Simulation summary

HgGaAsS (R3m)
functional: r2SCAN
D<sub>calc</sub>: 6.485 g/cm³
average nearest-neighbor distance ⟨d<sub>NN</sub>⟩: 2.401 Å
lattice constant a: 4.058 Å
lattice parameter c: 20.32 Å
average of the 4 shortest interatomic distances from the Hg site: 2.601 Å

NbFeP (F-43m), keeping the NbFeAs lattice
functional: DD-RSH-CAM
largest single-site spin moment (m<sub>max</sub>): 0.001 μB

ordered In<sub>0.2</sub>Ga<sub>0.8</sub>P (Imm2)
functional: PBEsol
remark: without LO-TO splitting
highest Γ-point phonon frequency: 377 cm⁻¹

MgScSn2 (P4/mmm)
functional: PBEsol
electronic DOS in a window of about ±0.2 eV centered on the Fermi energy: 0.535 states/eV per atom
Hill-averaged shear modulus G<sub>H</sub>: 19.08 GPa
polycrystalline Young's modulus (Hill): 52.07 GPa
elastic constant C<sub>11</sub>: 77.10 GPa
elastic constant C<sub>12</sub>: 62.81 GPa
elastic constant C<sub>13</sub>: 47.21 GPa

CaGe3S4 (Pm), -2.4% biaxial strain in the (010) plane
functional: GW (G0W0 from r2SCAN)
calculated minimum vertical band gap: 0.909 eV

MgNbCu<sub>4</sub> (F-43m)
functional: r2SCAN+SOC
ΔH<sub>f</sub>: 0.1 eV atom⁻¹

PbGe<sub>7</sub> (R3)
functional: PET-OMat-S (machine-learned potential)
bulk modulus B<sub>0</sub>: 45 GPa

Pd<sub>5</sub>Ag<sub>2</sub>Cu (I4/mmm)
functional: r2SCAN+SOC
remark: doubtful
electronic DOS in a window of about ±0.2 eV centered on the Fermi energy: 0.661 states/eV per atom

ordered ZrSSe<sub>0.5</sub>Te<sub>0.5</sub> (P3m1)
functional: rVV10
elastic constant C<sub>33</sub>: 41.69 GPa
elastic constant C<sub>44</sub>: 9.87 GPa
Poisson's ratio from the Hill-averaged bulk and shear moduli: 0.256

HfIn<sub>3</sub>N<sub>4</sub> (Pm-3m)
functional: MACE-MPA-0 (machine-learned potential)
bulk modulus B<sub>0</sub>: 160 GPa

TaPd (P4/nmm), uniaxially strained by +0.8% along [100]
functional: EAM (force field)
softest optical mode frequency at q = 0 (negative if unstable): 113.7 cm⁻¹

Zr<sub>2</sub>SnS<sub>6</sub> (P-3m1)
functional: LAK
calculated minimum vertical band gap: 2.074 eV

Sr<sub>2</sub>Bi<sub>2</sub>O<sub>7</sub> (Imma), uniaxially strained by -0.8% along [001]
functional: r2SCAN
remark: without LO-TO splitting
highest Γ-point phonon frequency: 681 cm⁻¹

InGaS<sub>2</sub>Se (Cmc2<sub>1</sub>)
functional: evGW@r2SCAN
calculated bandgap energy: 2.8 eV

CsLi<sub>2</sub>Sb (Fm-3m)
functional: PBEsol
ΔH<sub>f</sub>: -0.4 eV atom⁻¹

BaSr<sub>2</sub>Zn (P4mm)
functional: r2SCAN
electrical resistivity at 300 K: 46 μΩ·cm

Pb4SiGe3 (P3m1), -0.75% biaxial strain in the (10-10) plane
functional: PBEsol
remark: without LO-TO splitting
highest Γ-point phonon frequency: 327 cm⁻¹

ordered CaSe<sub>0.25</sub>Te<sub>0.75</sub> (Cmmm)
functional: r2SCAN
remark: doubtful
electron effective mass m*: 0.37 mₑ

WSi5C6 (P3m1)
functional: PET-OMat-S (machine-learned potential)
cell volume per atom: 11 Å^3/atom

Ti<sub>2</sub>ZrVGe<sub>2</sub> (P-4m2)
functional: HSEsol
softest optical mode frequency at q = 0 (negative if unstable): 117.2 cm⁻¹

Sr4SSe3 (Cmmm), on the lattice of Ba4SSe3
functional: r2SCAN
softest optical mode frequency at q = 0 (negative if unstable): 58.17 cm⁻¹
direction-averaged optical dielectric constant: 4.348
zero-frequency electronic refractive index (directional average): 2.085

InGa<sub>2</sub>Te<sub>2</sub>Se (Cm), under biaxial strain of +3% in the (001) plane, other dimensions fixed
functional: HISS+SOC
calculated minimum vertical band gap: 1.830 eV

Cs<sub>2</sub>LiAlF<sub>6</sub> (P-3m1), keeping the Cs<sub>2</sub>LiRhF<sub>6</sub> lattice
functional: PBEsol
softest optical mode frequency at q = 0 (negative if unstable): 33.76 cm⁻¹
direction-averaged optical dielectric constant: 2.179
zero-frequency electronic refractive index (directional average): 1.476
Δn (n<sub>e</sub> − n<sub>o</sub>): -0.017

Sn5S2Se2Te (R3m)
functional: r2SCAN+rVV10
calculated minimum vertical band gap: 0.301 eV